With PET-OMAD-S (machine-learned potential), we obtain for BeHg2SSe2 (Imm2) a softest optical mode frequency at q = 0 (negative if unstable) of 26.25 cm-1.
Calculations on LiCu2InTiSe4 (P-42m) with PET-OMat-S (machine-learned potential) yield a softest optical mode frequency at q = 0 (negative if unstable) of 58.49 cm-1.
Calculations on In6Al2O (Fm-3m) with r2SCAN yield a softest optical mode frequency at q = 0 (negative if unstable) of -43.78 cm-1.
With PBEsol, we obtain for LiSb3O4F2 (Amm2, no. 38) a softest optical mode frequency at q = 0 (negative if unstable) of -108.9 cm-1, a one-third of the trace of the high-frequency dielectric tensor of 4.250 and an isotropically averaged refractive index n(λ → ∞) of 2.062.
With PET-OMat-S (machine-learned potential), we obtain for the U-Ru-Ga compound U2Ru2Ga (P4/mbm, no. 127) a softest optical mode frequency at q = 0 (negative if unstable) of 59.36 cm-1.
Calculations on the Hf-Rh compound HfRh5 (Cmmm, no. 65) with MACE-MPA-0 (machine-learned potential) yield a softest optical mode frequency at q = 0 (negative if unstable) of 105.7 cm-1.
Calculations on Pd3Mn7 (C2/m) with PET-OMat-S (machine-learned potential) yield a softest optical mode frequency at q = 0 (negative if unstable) of 53.05 cm-1.
Calculations on the Au-Al compound Au7Al3 (C2/m, no. 12) with EAM (force field) (remark: doubtful: it relaxed to a cell whose proportions differ from the given one's by over 8%) yield a softest optical mode frequency at q = 0 (negative if unstable) of 39.89 cm-1.
With MACE-MPA-0+D3(BJ) (machine-learned potential), we obtain for C10H8 (P2_1/c, no. 14) (pressurized to 0.5 GPa) (remark: doubtful: it relaxed to a cell whose proportions differ from the given one's by over 8%) a softest optical mode frequency at q = 0 (negative if unstable) of 38.63 cm-1.
With MACE-MPA-0 (machine-learned potential), we obtain for the Mo-Ru-Al compound MoRuAl (P-6m2, no. 187) a softest optical mode frequency at q = 0 (negative if unstable) of -72.78 cm-1.
With PET-OMAD-S (machine-learned potential), we obtain for La2RhPt3Ge4 (lanthanum rhodium platinum germanide) (P-4m2, no. 115) a softest optical mode frequency at q = 0 (negative if unstable) of 53.56 cm-1.
With SevenNet-0+D3(BJ) (machine-learned potential), we obtain for Sr3Sc4O9 (strontium scandium oxide) (R3, no. 146) a softest optical mode frequency at q = 0 (negative if unstable) of 14.51 cm-1.
With PET-OMat-S (machine-learned potential), we obtain for RbKCuAs (rubidium potassium copper arsenide) (P2_1/m, no. 11) a softest optical mode frequency at q = 0 (negative if unstable) of 52.46 cm-1.
Calculations on PtNi7 (Cmmm) with MEAM (force field) yield a softest optical mode frequency at q = 0 (negative if unstable) of 133.1 cm-1.
With MACE-MPA-0 (machine-learned potential), we obtain for Y5Sc3Sb8 (yttrium scandium antimonide) (R-3m, no. 166) a softest optical mode frequency at q = 0 (negative if unstable) of 59.45 cm-1.
Calculations on the Ni-Ag-Sn compound Ni2Ag2Sn3 (Amm2, no. 38) with r2SCAN yield a softest optical mode frequency at q = 0 (negative if unstable) of 24.06 cm-1.
With MACE-MPA-0 (machine-learned potential), we obtain for Cr5Al2CN2 (R-3m, no. 166) (remark: not the ground state) a softest optical mode frequency at q = 0 (negative if unstable) of 71.51 cm-1.
With PET-OMat-S (machine-learned potential), we obtain for the Pt-Al compound Pt2Al3 (P-3m1, no. 164) (+2.4% uniaxial deformation along [0001]) a softest optical mode frequency at q = 0 (negative if unstable) of 102.3 cm-1.
Calculations on Cu2GaScS4 (I-4) with MACE-MPA-0 (machine-learned potential) yield a softest optical mode frequency at q = 0 (negative if unstable) of 70.64 cm-1.
With rVV10, we obtain for C5FeO5 (C2/c, no. 15) (pressurized to 1.5 GPa) a softest optical mode frequency at q = 0 (negative if unstable) of 44.12 cm-1.
With CHGNet 0.3.0 (machine-learned potential), we obtain for VIn2AlO6 (vanadium indium aluminum oxide) (R3, no. 146) a softest optical mode frequency at q = 0 (negative if unstable) of 114.3 cm-1.
With PET-OMAD-S (machine-learned potential), we obtain for Pb2Sn2MgCdS6 (C2, no. 5) a softest optical mode frequency at q = 0 (negative if unstable) of -56.60 cm-1.
With HSE06, we obtain for CaPt2ZnGa (P4/nmm) a softest optical mode frequency at q = 0 (negative if unstable) of 48.30 cm-1.
Calculations on Pb2Ca2Sb2Se (I4/mmm, no. 139) with SevenNet-0 (machine-learned potential) (remark: doubtful: it relaxed to a cell whose proportions differ from the given one's by over 8%) yield a softest optical mode frequency at q = 0 (negative if unstable) of -48.18 cm-1.